FrGaO2 (space group Ima2) by r2SCAN meta-GGA => electron density-of-states effective mass 0.28 m_e, effective conduction band density of states (300 K) 3.7e+18 per cm³, gap to the next-higher conduction band 3.11 eV, hole effective mass 3.6 m_e, m_dh* 9.4 m_e, N_v at room temperature 7.2e+20 per cm³
monoclinic Ca2VO3(AsO4) (space group Cm) by r²SCAN shifted to the HSE06 gap => zero-frequency electronic refractive index 1.80, high-frequency relative permittivity 3.23, RI at 589 nm 1.83, optical anisotropy Δn in the long-wavelength limit 0.057, Δn at 589 nm 0.060, reciprocal dispersive power 33
orthorhombic La3MoC3 (space group Cmcm) by r2SCAN meta-GGA => mean Bader atomic volume of lanthanum 22.2 Å^3, mean Bader atomic volume of molybdenum 19.8 Å^3, mean Bader atomic volume of carbon 18.1 Å^3
orthorhombic BaSrAuGe2Si (space group Fmmm) by r2SCAN meta-GGA => CIE L* 72, colour parameter a* -2, CIE 1976 b* coordinate 4, metric chroma C*_ab 5